substitutional N at the O site in a-InGaZnO with In:Ga:Zn = 10:1:1 (n-type limit (EF at the CBM), chemical potentials set by ½N2 and ½O2, original first shell of the O site: Ga at 1.84 Å, In at 2.04 and 2.14 Å) was studied in DFT-r2SCAN (remark: a learned potential made the glass; not checked against measurements, and a related check on crystals missed; a single hole may be bound too weakly; one site in one model), where its defect formation energy, q = 0 equals 4.67 eV.
Within rev-vdW-DF2, the CHCHCH2O adsorbate on Co(0001) (remark: this method missed its lab check) is found to have a ΔEf (vs. CH4(g), H2O(g), H2(g)) of 2.96 eV.
Within RPBE//rev-vdW-DF2, CH(ads) on (Co,Si)-terminated CoSi(100) (Si precoverage = 13.7 atoms/nm²) (cell cross-section 1.17 nm^2) (remark: the same calculation in rev-vdW-DF2 missed its lab check on clean surfaces) is found to have a formation energy referenced to gas-phase CH4 and H2 of 1.35 eV and an adsorption energy difference from the bare surface (positive if weaker) of -0.37 eV.
Within rev-vdW-DF2, CH2C(O)O adsorbed on Mo(321) (remark: this method missed its lab check) is found to have a ΔEf (vs. CH4(g), H2O(g), H2(g)) of 0.29 eV.
Within r2SCAN+rVV10//rev-vdW-DF2, SiICH2CHCH2/CoSi2(110) with mixed Co/Si termination (remark: the same calculation in rev-vdW-DF2 missed its lab check; the surface itself rearranges) is found to have a formation energy relative to CH4(g), SiH4(g), HI(g) and H2(g) of 0.47 eV.
Within DD-PBE0, substitutional Cl at the O site in a-InGaZnO with In:Ga:Zn = 1:2:1 (host O site (original neighbors: Ga 1.85 Å, Zn 1.94 Å, In 2.27 Å), Fermi level: CBM, references: 1/2 Cl2, 1/2 O2) (remark: a learned potential made the glass; not checked against measurements; one site in one model) is found to have a defect formation energy, q = +1 of 1.65 eV and a defect formation energy, q = -1 of 2.20 eV.
Within DFT-r2SCAN, interstitial O in amorphous In-Ga-Zn oxide (In:Ga:Zn = 3:1:1) (at a site where it rests at charge 0 as a peroxide ion, with O bonded to Zn at 2.01 Å, Zn at 2.01 Å, Zn at 2.09 Å, and O bonded to Zn at 1.95 Å, In at 2.42 Å, Zn at 2.46 Å, Fermi level at the conduction band minimum, against ½O2) (remark: a learned potential made the glass; not checked against measurements, and a related check on crystals missed; a single hole may be bound too weakly; one site in one model) is found to have a defect formation energy, q = -1 of 0.32 eV.
Within RPBE//rev-vdW-DF2, the CH3C(O)CCHC(CCH)CH(CH)CH2 adsorbate on Ru(10-15) (remark: the same calculation in rev-vdW-DF2 missed its lab check) is found to have a ΔEf (vs. CH4(g), H2O(g), H2(g)) of 12.45 eV.
Ti(HBr)(NH2)/TiN(100) with mixed N/Ti termination was studied in r2SCAN+rVV10//rev-vdW-DF2 (remark: the same calculation in rev-vdW-DF2 missed its lab check; some starts fell apart, so it may be short-lived), where its formation energy relative to Ti(s), HBr(g), NH3(g) and H2(g) equals -0.65 eV.
O_i in a-InGaZnO4 (at a site where it rests at charge 0 as a peroxide ion, with O bonded to Ga at 1.95 Å, In at 2.29 Å, and O bonded to Ga at 1.90 Å, Zn at 1.97 Å, Fermi level at the conduction band minimum, against ½O2) was studied in DD-PBE0 (remark: a learned potential made the glass; not checked against measurements, and a related check on crystals missed; one site in one model), where its defect formation energy, q = 0 equals 0.90 eV and its defect formation energy, q = -2 equals -1.60 eV.
H interstitial close to the Si(001)/Si4O5N2 interface (0.5 Å into the Si from interface 2, bonded to 1 N at charge +1, bonded to 1 Si at charge -1, Fermi level at the VBM of Si, against H2 molecules) was studied in HISS (remark: one site in one model; not checked against measurements), where its formation energy (q = 0) equals 1.28 eV and its formation energy (q = -1) equals 2.29 eV.
Within HISS, interstitial F in amorphous Ga2O3 (at a site where it rests at charge -1 as a fluoride ion, with F bonded to Ga at 2.05 Å, Ga at 2.05 Å, Fermi level at the conduction band minimum, against ½F2) (remark: a learned potential made the glass; not checked against measurements; one site in one model) is found to have a defect formation energy, q = -1 of -3.87 eV.